When Bi3SbSe2Te4 (Pm) is calculated with r²SCAN+rVV10 (remark: doubtful: it includes the strain energy of another functional's geometry), the mixing energy relative to Sb2SeTe2 and Bi2SeTe2 in the R-3m structure is 1.853 meV per atom.
When NbVN (P31m) is calculated with MACE-MPA-0 (machine-learned potential), the lowest q = 0 optical phonon frequency ν_opt (minus sign if imaginary) is 114.4 cm⁻¹.
When KLuO2 (P63/mmc) is calculated with optPBE-vdW, the V/N is 15.7 A^3/atom.
When Sr2Mg4Bi3Sb (Amm2) is calculated with PBEsol+D3(BJ), the bulk modulus B is 41 GPa.
When Sr2CaS3 (P-3m1) is calculated with DFT (r2SCAN), the modulus of rigidity (Hill average) is 37.09 GPa, the Hill-averaged Young's modulus is 90.84 GPa, the stiffness matrix element C11 is 101.2 GPa, the stiffness matrix element C12 is 28.33 GPa and the stiffness matrix element C13 is 35.08 GPa.
We ran AM05 on Hf2Cr3Mn (R-3m) (+3.6% axial strain in the [11-20] direction) and found that its mean density of states in a window of roughly ±0.2 eV centred on EF is 0.715 states/eV per atom, its strain energy is 11.24 meV per atom and its uniaxial stress (+ tensile, − compressive) is 7.205 GPa.
We ran DFT (LDA) on CsCd4Bi3 (P4/mmm) (remark: doubtful: it relaxed to a cell whose proportions differ from the given one's by over 8%) and found that its V/N is 31.2 A^3/atom.
When MgCdZnTeO6 (R3) is calculated with DFT (PBEsol), the V/N is 11.3 A^3/atom.
When Hg2Zn3Se4Te (R3m) (under 2 GPa) is calculated with DFT (r2SCAN), the lattice constant a is 4.157 Å, the cell parameter along the c axis is 51.44 Å, the density ρ is 6.734 g/cm3, the average nearest-neighbor distance is 2.511 Å, the shortest center-to-vertex distance in the Hg coordination polyhedron is 2.608 Å and the maximum first-shell bond length around mercury is 2.625 Å.
When BaTiP2S8 (P-3) (+1.5% biaxial strain in the (0001) plane) is calculated with DFT (PBEsol) (remark: without LO-TO splitting), the highest-frequency Γ mode without LO–TO splitting is 596 cm⁻¹.
We ran hybrid DFT (HSE06) on Zn6SeS5 (P31m) (remark: doubtful: it includes the strain energy of another functional's geometry) and found that its mixing energy relative to ZnS and ZnSe in the P63mc structure is 3.659 meV per atom.
When SrTl2Sb2 (R-3m) is calculated with PET-OMat-S (machine-learned potential), the V/N is 37.0 A^3/atom.
We ran SOGGA on Y3RhGa3Si2 (P-62m) and found that its mean density of states in a window of roughly ±0.2 eV centred on EF is 0.257 states/eV per atom.
We ran PET-OMAD-S+D3(BJ) (machine-learned potential) on Au2ZnSiS4 (Pmn21) ((001) in-plane biaxial strain of -3.6%, no out-of-plane cell relaxation) (remark: without LO-TO splitting) and found that its highest-frequency Γ mode without LO–TO splitting is 567 cm⁻¹.
When spinel MgTi2O4 ((110) in-plane biaxial strain of +3%, no out-of-plane cell relaxation) is calculated with DFT (r2SCAN) (remark: without LO-TO splitting), the highest-frequency Γ mode without LO–TO splitting is 598 cm⁻¹.
When TiMoRu6 (P4/mmm) is calculated with PET-OMAD-S (machine-learned potential), the stiffness matrix element C44 is 152.5 GPa, the ν_VRH is 0.308, the polycrystalline longitudinal sound velocity is 6.181 km s⁻¹, the shear sound speed (polycrystalline) is 3.253 km s⁻¹ and the elastic Debye temperature θD is 451.6 K.
We ran DFT (PBEsol) on VNbMo4 (P-3m1) and found that its bulk modulus B is 251 GPa.
When Y3GaO6 (Cmc21) (under 12 GPa) is calculated with DFT (r2SCAN), the static dielectric constant is 11.3.
We ran vdW-DF on Rh3In (Pm-3m) (using the Pt3In cell parameters) and found that its mean density of states in a window of roughly ±0.2 eV centred on EF is 1.465 states/eV per atom and its average Fermi velocity is 2.541 10⁵ m/s.
We ran DFT (PBEsol) on WRu2Ir (Ama2) (remark: without LO-TO splitting) and found that its highest-frequency Γ mode without LO–TO splitting is 247 cm⁻¹.
We ran SCAN on KGaTe2 (I4/mcm) (remark: doubtful: it includes the strain energy of another functional's geometry) and found that its formation energy from the elements is -0.77 eV atom⁻¹.
We ran DFT (r2SCAN) on InS (Pnnm) ((010) plane strained biaxially by -1.5%) and found that its static dielectric constant is 14.2.
We ran HISS on Ta4TiN5 (P-6m2) and found that its calculated energy gap is 0.00 eV.
We ran MACE-MPA-0+D3(BJ) (machine-learned potential) on Ag2CdSiS4 (Pmn21) (-2.4% biaxial strain in the (010) plane) and found that its V/N is 21.6 A^3/atom.
We ran DFT (LDA) on InAl3SbAs3 (P3m1) ((10-10) plane strained biaxially by +3%) (remark: doubtful: the gap is so narrow that the bands may be crossed or inverted) and found that its calculated lowest direct band-gap energy E_dir is 0.043 eV.
We ran DFT (r2SCAN) on MgBePb2As4 (I-4) and found that its density ρ is 5.937 g/cm3, its average nearest-neighbor distance is 2.432 Å, its lattice constant a is 5.885 Å, its cell parameter along the c axis is 12.07 Å and its average nearest-neighbor distance at the 4-coordinate Pb site is 2.727 Å.
When Na2N3Br (P4/mbm) is calculated with revTPSS, the electron effective mass m* is 0.55 m_e.
We ran DFT (r2SCAN) on W2IrRh (I4/mmm) and found that its (ρλ)_ab is 7.900 10⁻¹⁶ Ω m² and its ρ × λ parallel to the c axis is 9.710 10⁻¹⁶ Ω m².
We ran AM05 on In2Ga4AlP7 (Imm2) and found that its calculated energy gap is 1.32 eV.
When Cs2Li2SSe (P4mm) is calculated with DFT (PBEsol), the static dielectric constant is 9.4.
We ran HSEsol on HfRuCoAl (F-43m) and found that its modulus of rigidity (Hill average) is 139.0 GPa, its Hill-averaged Young's modulus is 343.9 GPa, its stiffness matrix element C11 is 406.9 GPa, its stiffness matrix element C12 is 123.7 GPa, its stiffness matrix element C44 is 137.3 GPa and its ν_VRH is 0.237.
We ran DFT (PBEsol) on Ca4Sn6AlZn (P1) and found that its average bond length from Zn to its 4 closest atoms is 2.763 Å.